{"compound": "PdAu4Al (010)", "space_group": "Amm2", "system": "8.0 Å thick film", "method": "DFT-LDA", "work function [eV]": 5.0}
{"compound": "NaLi2LaP2 (10-10)", "space_group": "P-3m1", "system": "11.1 Å thick film", "method": "r2SCAN meta-GGA", "electron affinity [eV]": 3.1}